Simulation summary

1. AlH(acac) adsorbed on Al/Cu-terminated η2-CuAl(001) (axes b < c < a), acac: acetylacetonate: rev-vdW-DF2 longest intra-adsorbate C-O bond length 1.50 Å, d_Al–H of the adsorbed species 1.59 Å
2. Ni(CH3C(O)CHC(CH2)O)(acac) adsorbed on Ni/Si-terminated NiSi(010) (axes b < a < c), acac: acetylacetonate: rev-vdW-DF2 longest intra-adsorbate C-O bond length 1.33 Å, longest intra-adsorbate Ni-O bond length 2.01 Å
3. Rh(acac)(cod) adsorbed on Rh(211) precovered with 11.2 H per nm², 1.78 nm² cell, acac: acetylacetonate, cod: 1,5-cyclooctadiene: rev-vdW-DF2 longest intra-adsorbate C-O bond length 1.34 Å, longest intra-adsorbate Rh-C bond length 2.25 Å, d_C–H of the adsorbed species 1.17 Å
4. Rh(CH2CHCH2)(CO)2 adsorbed on Si-terminated MnP-type RhSi(011) (axes b < a < c) precovered with 7.6 Cl per nm², simulation cell of 1.58 nm² in the surface plane: rev-vdW-DF2 (remark: the layer rearranges into a higher form than its reference, and a lower one may exist) longest intra-adsorbate C-O bond length 1.18 Å